First-principles data

According to B3LYP-D4/C-PCM with no outer waters, [Ru(HO2)(H2O)5]³⁺(aq) (octahedral, triplet, ligand bound by 1 O, protonated at O; ligand, in any protonation state: peroxide) (remark: a structure keeps a stray imaginary mode; a ligand is largely a radical, so the oxidation state is only formal) has a bond distance R(Ru–O) to the ligand of 1.934 angstrom, a min. Ru–water bond length of 2.014 angstrom and a greatest ruthenium–oxygen bond length to an aqua ligand of 2.086 angstrom.